Simulation summary

Within r2SCAN, zirconium mononitride in Fm-3m (under hydrostatic tension) (remark: past the first instability in r2SCAN) is found to have a σ<sub>hyd</sub> (tensile, mean linear strain 8%) of 36.8 GPa, a σ<sub>hyd</sub> (tensile, mean linear strain 10%) of 40.4 GPa, a σ<sub>hyd</sub> (tensile, mean linear strain 12%) of 42.7 GPa, a σ<sub>hyd</sub> (tensile, mean linear strain 14%) of 43.9 GPa, a σ<sub>hyd</sub> (tensile, mean linear strain 16%) of 44.3 GPa and a σ<sub>hyd</sub> (tensile, mean linear strain 18%) of 44.0 GPa.